{"compound": "gaseous CaBr2", "system": "name: calcium dibromide", "method": "ωB97M-V//ωB97X-D3(BJ)", "remark": "not checked against measurements", "vertical ionization potential [eV]": 10.12, "adiabatic IE [eV]": 9.16, "electron affinity at the fixed neutral geometry [eV]": 0.82, "adiabatic electron affinity (EA_a) [eV]": 1.02, "vertical detachment energy (VDE) of the anion [eV]": 1.25}
{"compound": "bare TiN(100) surface", "system": "reaction C5H7O2* + H2O → Hacac + OH* at a full inhibitor layer of acetylacetone (enol) (bound by Hacac → C5H7O2* + ½ H2; 3.4 per nm²), 1.78 nm² surface unit cell", "method": "rev-vdW-DF2//r2SCAN+rVV10", "remark": "r2SCAN+rVV10 missed its lab check on layers' densities and losses", "reaction energy with the products still adsorbed, referenced to the separated reactants [eV]": -0.11, "energy of the separated products relative to the separated reactants [eV]": 0.70, "energy required to desorb the gaseous product [eV]": 0.82}
{"compound": "NaCl (common salt)", "space_group": "No. 225", "system": "decohesion between adjacent (100) planes, cleaved between atomic layers 2.80 Å apart, each surface terminated by both Na and Cl", "method": "PBEsol on rescaled r2SCAN geometries", "remark": "not checked against measurements", "work of cleavage into two relaxed (1×1) surfaces [J/m^2]": 0.343, "rigid W_sep (both faces together, unrelaxed) [J/m^2]": 0.358, "σ_max of the rigid traction–separation curve (estimated at the r²SCAN peak position) [GPa]": 2.87}
{"compound": "w-GaN:Gd with Gd at 16.7% of cation sites", "system": "film orientation (0001), +2% biaxial strain, Ga40Gd8N48 simulation cell, one quasi-random structure", "method": "DFT-PBEsol", "remark": "not checked against measurements", "squared thickness-mode coupling factor k_t² [%]": 7.8}
{"compound": "amorphous SiO2 with 4.1 OH per nm²", "system": "reaction O-H* + Si2H6 → O-SiH3* + SiH4 (first ligand exchange), 1.45 nm² cell", "method": "transition-state theory on ωB97M-V//r2SCAN+rVV10 with a CCSD(T) cluster correction", "remark": "r2SCAN+rVV10 missed its lab check on barriers; one patch of a glass that a learned potential made", "base-10 logarithm of the rate constant (s⁻¹) at 300 °C, with the adsorbed state as the initial state": -6.0, "base-10 logarithm of the rate constant (s⁻¹) at 400 °C, with the adsorbed state as the initial state": -3.4}
{"compound": "Be-Si co-doped wurtzite GaN with 16.7% Be and 16.7% Si on the cation sites", "system": "no applied stress, one SQS realization with cell contents Ga32Be8Si8N48", "method": "hybrid DFT (HSE06)", "remark": "not checked against measurements", "stiffened longitudinal acoustic velocity along c [km/s]": 8.78}
{"compound": "Hf0.5Zr0.5O2 in the tetragonal P42/nmc phase with 12.5% gadolinium and 12.5% tantalum substitution on the cation sublattice", "system": "no applied stress, one SQS realization with cell contents Hf12Zr12Gd4Ta4O64", "method": "hybrid DFT (HSE06)", "remark": "the same calculation in r2SCAN+rVV10 missed its lab check; the tetragonal cell is distorted, and is tetragonal only on average", "orientationally averaged static dielectric constant, clamped cell": 46.0, "minimum principal value of the static relative permittivity tensor at fixed strain": 23.4, "second-largest principal static permittivity at constant strain": 43.5, "highest principal static k value at fixed strain": 71.1}
{"compound": "Al atom dissolved interstitially in amorphous TeO2", "system": "Fermi level at the middle of the band gap", "method": "DD-PBE0 on r2SCAN geometries", "remark": "not checked against measurements; a learned potential made the glass", "q of the most stable charge state [e]": 3}
{"compound": "NH2/NH-terminated amorphous Si3N4 (4.3 NH2/nm², 4.3 NH/nm²)", "system": "reaction N-H* + HfCp2Cl2 → N-Hf(C5H5)2Cl* + HCl (HfCp2Cl2 = dichlorobis(cyclopentadienyl)hafnium) at a full inhibitor layer of acetic acid (bound by AcOH + NH2* → C2H3O2* + NH3; 4.3 per nm²), less one molecule per cell,, 1.16 nm² surface unit cell", "method": "r2SCAN+rVV10", "remark": "not checked against measurements; a spectator ligand has slipped on or left its metal; its edge-sharing tetrahedra may be unusually reactive; one patch of a glass that a learned potential made; the slab has a lower form", "reaction energy with the products still adsorbed, referenced to the separated reactants [eV]": 1.73}
{"compound": "Cu (copper)", "space_group": "No. 225", "system": "decohesion at a (111) layer of zirconium atoms substituting for copper, 4.52 Zr atoms/nm² (1 per 4 primitive surface cells), charge-neutral supercell, cleaved between atomic layers 2.06 Å apart", "method": "PBEsol on rescaled r2SCAN geometries", "remark": "the same calculation in r2SCAN missed its lab check", "change in relaxed cleavage energy per zirconium atom (energy of segregation from the crystal to the cleaved surface, negative means embrittlement) [eV]": -0.78, "relative change in relaxed work of separation with respect to the pure crystal [%]": -17.4}
{"compound": "wurtzite AlN(0001) thin-film capacitor with its top and bottom Pd(111) electrodes shorted together", "system": "single-domain slab with 8 cation planes, fcc palladium strained to fit it, atomically abrupt interfaces, plane 1 at the tail end of the polarization vector", "method": "r2SCAN+rVV10", "remark": "not checked against measurements", "out-of-plane polar cation–anion displacement δ_z in cation plane 1 [Å]": 0.52, "out-of-plane polar cation–anion displacement δ_z in cation plane 2 [Å]": 0.58, "out-of-plane polar cation–anion displacement δ_z in cation plane 3 [Å]": 0.58, "out-of-plane polar cation–anion displacement δ_z in cation plane 4 [Å]": 0.58, "out-of-plane polar cation–anion displacement δ_z in cation plane 5 [Å]": 0.58, "out-of-plane polar cation–anion displacement δ_z in cation plane 6 [Å]": 0.58}
{"compound": "CH2CC adsorbed on the Mo(111) surface", "method": "rev-vdW-DF2", "remark": "this method missed its lab check", "E_f (vs. CH4(g), H2(g)) [eV]": 2.07}